Task: estimate the RPBE//rev-vdW-DF2 result for B–F bond scission in adsorbed BF on Mo(321) with a B precoverage of 23.4 × 10^14 cm⁻² (in-plane cell area 1.11 nm²) (remark: the layer has a lower arrangement that the search missed).
Answer: barrier height from the adsorbed reactant to the transition state 1.14 eV and coverage-induced shift of the transition-state energy from its clean-surface value, both relative to the gas phase 0.78 eV

Q: What does rev-vdW-DF2 give for the reaction Al(N(CH3)2)2(iPr-amd)* → Al(N(CH3)2)2* + iPr-amd* on Al-terminated θ-CuAl2(001) (iPr-amd: N,N'-diisopropylacetamidinate) (remark: this method missed its lab check; the surface itself rearranges; a much lower path may exist; DFT didn't follow the whole path)?
A: The barrier height from the adsorbed reactant to the transition state is 2.18 eV and the saddle-point energy with respect to the gaseous reactant is -0.04 eV.